{"formula": "SiO2 on 4H-SiC(0001) and (000-1)", "case": "Si atom (bonded to 3 O at 1.60 to 1.66 Å and 1 C at 2.03 Å; 1.2 Å from the defect's centre; 1.1 Å into the amorphous SiO2 from the interface at the C face (000-1) of 4H-SiC) at an O vacancy (charge 0; 0.7 Å into the amorphous SiO2 from the interface at the C face (000-1) of 4H-SiC) in a stack", "xc": "r2SCAN ΔSCF on HSE06 geometries", "remark": "atoms' shifts narrowly missed their lab check; one small model of the interface; the frozen core made Si's shifts 12% too large in test molecules", "core-level Si 2p binding-energy shift (relative to the same atom without the defect) [eV]": -0.33}
{"formula": "nitrided SiO2/Si(001)", "case": "Si atom (bonded to 1 N at 1.75 Å, 1 S at 2.16 Å and 2 Si at 2.34 to 2.36 Å; bonded to the added S; 1.2 Å into the Si from the interface) at a regular Si-Si bond with added S (charge 0; 0.9 Å into the Si from the interface) in a stack", "xc": "r2SCAN ΔSCF on HSE06 geometries", "remark": "atoms' shifts narrowly missed their lab check; one small model of the interface; the frozen core made Si's shifts 12% too large in test molecules", "core-level Si 2p binding-energy shift (relative to the mean line inside the Si without the defect) [eV]": 1.20}